Q: What does PBEsol on HSE06 geometries give for the (H$_{i}$–V$_{Si}$) defect complex in alpha-quartz silicon dioxide (charge -2, spin 1/2, about C1 symmetry, nucleus: O with 2 Si at 1.58 to 1.87 Å, 2.3 Å from the atom with the most spin)?
A: The ¹⁷O Fermi contact term is -60.0 MHz, the oxygen-17 anisotropic hyperfine constant b, defined by A∥ = a + 2b is -17.3 MHz, the quadrupolar coupling constant χ of oxygen-17 is -5.24 MHz and the Voronoi spin population of the atom is 0.109 electrons.

Task: estimate the r2SCAN on HSE06 geometries result for the (V$_{O}$–N$_{O}$) defect complex in β-gallium(III) oxide (charge 0, spin 1/2, on the O site with 3 Ga at a mean 1.91 Å and the O site with 4 Ga at a mean 2.01 Å, about Cs symmetry, nucleus: O with 4 Ga at 1.88 to 2.07 Å, 1.88 Å from the atom with the most spin) (remark: this charge is never the stable one; in a test radical the isotropic part was over 25% off the all-electron value).
Answer: ¹⁷O Fermi contact term -40.1 MHz and oxygen-17 anisotropic hyperfine constant b, defined by A∥ = a + 2b -7.04 MHz

Q: What does HSE06 give for C$_{i}$ in monoclinic hafnia [No. 14] (charge -1, spin 1/2, about C1 symmetry, nucleus: O with 4 Hf at 2.12 to 2.32 Å, 2.64 Å from the atom with the most spin) (remark: this charge is never the stable one)?
A: The ¹⁷O Fermi contact term is -5.02 MHz, the oxygen-17 anisotropic hyperfine constant b, defined by A∥ = a + 2b is -2.73 MHz, the Voronoi spin population of the atom is 0.018 electrons, the s-orbital spin population in the atom's PAW sphere is 0.001 electrons and the p-projected spin magnetization within the atom's PAW sphere is 0.011 electrons.

Task: estimate the HSE06 result for As$_{Al}$ in alpha-aluminum oxide (charge -3, spin 1/2, about C1 symmetry, nucleus: O with 3 Al at 1.77 to 1.91 Å and 1 As at 2.01 Å, 2.01 Å from the atom with the most spin) (remark: this charge is never the stable one).
Answer: ¹⁷O Fermi contact term -26.5 MHz, oxygen-17 anisotropic hyperfine constant b, defined by A∥ = a + 2b -7.91 MHz, quadrupolar coupling constant χ of oxygen-17 -1.84 MHz, η$_{Q}$ 0.05, Voronoi spin population of the atom 0.054 electrons and s-orbital spin population in the atom's PAW sphere 0.003 electrons